DFT results

Compound	Space group	Method	Remark	Result
In3AlNSb3	Amm2, #38	r²SCAN+D3(BJ)	-	average DOS within approximately ±0.2 eV of the Fermi level 0.204 states/eV per atom
Ti2SbS	R3m	HSE12s+SOC	-	average DOS within approximately ±0.2 eV of the Fermi level 0.485 states/eV per atom; avg. Fermi velocity vF 4.804 10⁵ m/s
Rb3TlIn4Se4	Cm	HSE06	-	ΔHf -0.8 eV atom⁻¹
IrRh2Al3	P4/mmm, #123	AM05+SOC	-	volume 13 Å³ per atom
MgCdHgS3	P3m1	HSE06@PBE	-	theoretical E_gap 1.7 eV
1T-GeI2	-	rVV10	-	lowest ω_opt(Γ) (< 0 if imaginary) 62.16 cm⁻¹
As5AlN3P3	P3m1, #156	LDA	doubtful: it includes the strain energy of another functional's geometry	ΔHf 0.3 eV atom⁻¹
Cu2GaScTe4	I-4	DD-RSH-CAM+SOC	-	theoretical direct gap Eg,dir 1.814 eV
Co2AuCu	P4/mmm, #123	LDA	-	magnetic moment 0.9 μB per atom
Bi2SnO5	Cmc21	PBEsol	-	volume 16 Å³ per atom
RbCdLaF6	P312, #149	r2SCAN	without LO-TO splitting	highest Γ-point phonon frequency 420 cm⁻¹
Nb3V2Ge	Cmmm, #65	HSE06	-	ΔHf -0.2 eV atom⁻¹
ZrAuAl	F-43m	LDA	-	bulk modulus K 137 GPa
MoTa2V3C3	P3m1, #156	HSE06	-	theoretical E_gap 0.0 eV
Rb3InP2	Ibam, #72	r²SCAN+D4+SOC	-	hole effective mass (harmonic mean over directions) 1.538 m_e
InScAl3N5	R3m, #160	PET-MAD-S 1.6 (machine-learned potential)	-	elastic constant C44 46.20 GPa; polycrystalline Poisson's ratio ν (Hill average) 0.310; longitudinal sound velocity vl (polycrystalline) 8.012 km s⁻¹; transverse wave speed cT in a polycrystalline solid 4.202 km s⁻¹; elastic Debye temperature θD 607.5 K